First-principles data

CC(O)O on the (0001) surface of ruthenium by RPBE//rev-vdW-DF2 (remark: the same calculation in rev-vdW-DF2 missed its lab check) → formation energy (against CH4(g), H2O(g) and H2(g)) 3.89 eV
N_O defect in a-In-Ga-Zn-O with a cation ratio of In:Ga:Zn = 3:1:2, n-type limit (E_F at the CBM), ½N2 and ½O2 reservoirs, O site with pre-defect bonds to In of 2.10, 2.18, 2.21 and 2.27 Å by DD-PBE0 (remark: a learned potential made the glass; not checked against measurements, and a related check on crystals missed; one site in one model; includes a lasting rearrangement of the glass) → formation energy (charge +1) 5.73 eV